First-principles data

Compound, System, Theory, Remark, Result
α-cristobalite SiO2(101) slab bearing 4.9 single silanols (≡Si-OH) per square nanometer of surface, "loss peak (mostly the O-H stretch of OH bonded to Al; the higher in wavenumber of 2 such) in the infrared difference spectrum (after less before, reacting groups only, field normal to the surface, 20 cm-1 line width) of the step Al-O-H* + HfCl4 → Al-O-HfCl3* + HCl (earlier: AlMe3 monomer binds at O-H and loses Me as CH4, then H2O replaces the grafted group's Me with OH, releasing CH4 (twice)), supercell cross-section 1.6 nm²", r2SCAN+rVV10, not checked against measurements; the product may have lower forms, "equivalent single-line IR intensity of the bleach (peak-height basis, per cell) 18 km/mol"
hydrogenated amorphous silicon-carbon alloy (a-SiC:H) with 42 at.% H (model composition Si40C44H60), "reaction Si-Si + CH3OH → Si-OCH3 + H-Si of one molecule with one Si-Si bond, at one 2.4 Å Si–Si bond chosen for both a low-energy transition state and a low-energy product, with the attacked Si bonded to 3 C and 1 Si and the leaving Si bonded to 3 C and 1 Si at 96°, 101° and 118° to the bond", r2SCAN+rVV10, this method missed its lab check on reaction energies; the glass is a bond-switching model, "ΔG_rxn (25 °C, each gas at 1 bar) 0.20 eV; ΔG_rxn (400 °C, each gas at 1 bar) 0.94 eV; ΔG_rxn (900 °C, each gas at 1 bar) 1.87 eV"